compound & space group & system & functional & remark & cell spin magnetic moment [μB] & maximum site-projected spin moment [μB] \\
\hline
monoclinic Sc3In2AlN6 & #10 & C-on-N substitution (next to 4 In and 2 Sc), 8.33% C substitution & PBEsol & doubtful & 0.461 & 0.194 \\